Simulation summary

r²SCAN run on PdPtAuBi (space group F-43m) finished: reflectivity (450 nm) = 60 %, reflectivity (550 nm) = 58 %, reflectivity (633 nm) = 57 %, reflectivity (650 nm) = 56 %
r²SCAN run on In4NdNi (space group Cmcm) finished: width of the hyperbolic frequency range = 0.00 eV, average interband dielectric loss factor ε″ over the 800–2500 nm band = 43
r²SCAN run on Hf2B3 (space group Cmcm) finished: density of states at the Fermi level = 0.23 per eV per atom
r2SCAN shifted to the HSE06 gap run on Cu3Ge4Na2O12 (space group P-1) finished: static refractive index n(0) = 1.78, ion-clamped dielectric constant = 3.17, 589 nm refractive index = 1.81, long-wavelength birefringence = 0.127, optical anisotropy Δn (589 nm) = 0.153, Vd = 31